CdZn2Se3, neutral Zn-on-Cd antisite in a sheet, 36-atom cell | EV93 | ionization energy 5.70 eV